crystal	symmetry	theory	calculated minimum direct band gap [eV]
Cs3Zn3BiP2	Cmcm	LAK	0.71
silver metagermanate (Ag2GeO3)	P2_12_12_1	HSE06	1.33